Calculations on the gas-phase protolysis SiI2(CH3)(N(CH3)2) + HI → SiI3N(CH3)2 + CH4 with transition-state theory with Eckart tunneling on ωB97M-V//ωB97X-D3(BJ) (remark: this method missed its lab check on rates) yield a log10 of the rate constant in cm³ molecule⁻¹ s⁻¹ (100 °C, high-pressure limit) of -41.0, a log10 of the rate constant in cm³ molecule⁻¹ s⁻¹ (200 °C, high-pressure limit) of -35.4, a log10 of the rate constant in cm³ molecule⁻¹ s⁻¹ (300 °C, high-pressure limit) of -31.6 and a log10 of the rate constant in cm³ molecule⁻¹ s⁻¹ (400 °C, high-pressure limit) of -29.0.
Calculations on a complex of a K interstitial and a substitutional C impurity at the O site in low quartz (SiO2) (N↑ − N↓ equivalent to 1 μB at q = 0 and 0 μB at q = -1) with DFT (r2SCAN) (remark: this method missed its lab check) yield a transition level above valence band (0/-1) of 3.38 eV and a transition level below conduction band (0/-1) of 3.23 eV.
With LAK on r²SCAN geometries, we obtain for an O atom (bonded to 2 In and 2 Zn; 2.76 Å from the defect) at an O vacancy with one H 3.6 Å away (charge -1; as H on metal; the missing O was bonded to 1 In and 3 Zn; the metals nearest to the vacant site are In at 2.0 Å, Zn at 2.1 Å, In at 2.4 Å, In at 2.6 Å and Zn at 3.1 Å) in a-In-Zn-O (cation ratio In:Zn = 1:1) (remark: such values missed their lab check; a learned potential made the glass; it may ionize in a larger cell; metals trap two of the electrons, and in HSE06 such forms are almost never as stable as charge +1) a quadrupole coupling C_Q of ¹⁷O of 2.91 MHz.
Calculations on the reaction Al(N(CH3)2)3* → Al(N(CH3)2)2* + N(CH3)2* on Al-terminated θ-CuAl2(001) precovered with 2.2 Me-amd per nm² (1.83 nm² cell, Me-amd: N,N'-dimethylacetamidinate) with RPBE//rev-vdW-DF2 (remark: the layer has a lower arrangement that the search missed; the layer rearranges into a higher form than its reference, and a lower one may exist; any barrier to entering the layer is left out) yield an energy of the transition state relative to the gas-phase reactant of 2.41 eV.
With DD-PBE0 on HSE06 geometries, we obtain for a complex of a F interstitial and Se at a substitutional site in Si-I (charge 0, spin 1/2, about Cs symmetry, nucleus: Si with 3 Si at 2.34 to 2.35 Å and 1 Se at 2.42 Å, with the most spin, mean of 2 alike) (remark: probably depends on the cell's size; sensitive to the k-mesh; the isotropic part lacks core polarization) an isotropic ²⁹Si hyperfine coupling a of -4.22 MHz and an axial ²⁹Si hyperfine coupling b (A∥ = a + 2b) of -6.13 MHz.
Calculations on Mg diffusion along the Σ19 (331)[1-10] symmetric tilt grain boundary in fcc Al with DFT-PBEsol (remark: the same calculation in r2SCAN missed its lab check) yield a migration barrier of the pair of substitutional Mg and a vacancy on Al sites (along [1-10]) of 0.81 eV and a migration barrier of the pair of substitutional Mg and a vacancy on Al sites (along [11-6]) of 1.10 eV.
With HSE06-D3(BJ) on r²SCAN+rVV10 geometries, we obtain for a bilayer of GaSe-type GaInS2 (S-In-Ga-S from the bottom) on PtSe2 midway between AbC AbbA and AbC BccB stacking (sites labeled bottom to top, uppercase for anions and lowercase for cations, strained to the same lattice parameter) (remark: not checked against measurements; sensitive to the layer spacing, which this method didn't relax) an energy relative to AbC AbbA stacking of 31.23 meV per unit cell.
With B2GP-PLYP-D3(BJ)//ωB97X-D3(BJ), we obtain for the gas-phase dissociative electron attachment e⁻ + MgCp(tBu) → MgCp + tBu⁻ (remark: not checked against measurements) a thermochemical threshold energy at 0 K of 2.22 eV.